We ran MACE-MPA-0 (machine-learned potential) on MgCd2Sc6Pb3 [C2/m] (remark: without LO-TO splitting) and found that its ω_max(Γ) is 240 cm-1.

We ran WC on CdTiGa2 [P4/mmm] (remark: without LO-TO splitting) and found that its ω_max(Γ) is 239 cm-1.

When Hf2Nb2Si3 [C2/m] is calculated with PET-MAD-S 1.6 (machine-learned potential) (remark: without LO-TO splitting), the ω_max(Γ) is 461 cm-1.

When MnIrP [P-62m] is calculated with SevenNet-l3i5 (machine-learned potential) (remark: without LO-TO splitting), the ω_max(Γ) is 497 cm-1.

When Sr2Ti2P2OF2 [I4/mmm] is calculated with SevenNet-l3i5 (machine-learned potential) (remark: without LO-TO splitting), the ω_max(Γ) is 432 cm-1.

We ran PBEsol on Pd5In [C2/m] (remark: without LO-TO splitting) and found that its ω_max(Γ) is 220 cm-1.

We ran SevenNet-l3i5 (machine-learned potential) on MnFeSn [Pnma] (remark: without LO-TO splitting) and found that its ω_max(Γ) is 265 cm-1.

When Ba2Cu2BiSb [P-4m2] is calculated with SevenNet-0 (machine-learned potential) (remark: without LO-TO splitting), the ω_max(Γ) is 112 cm-1.